1. La2NiS4 (I4/mmm, no. 139), (100) slab, 9.4 Å film: MACE-MPA-0 (machine-learned potential) surface formation energy 0.3 J m⁻²
2. TiS2 (P-3m1), sheet, 3 layers: PBE+D3(BJ) energy of cleavage 0.6 J m⁻²